{"compound": "K2TiPoS2", "space_group": "Cmcm, orthorhombic", "method": "r²SCAN+rVV10", "quadrupole coupling size (S) [MHz]": 2.16, "highest NQR line (S) [MHz]": 1.12}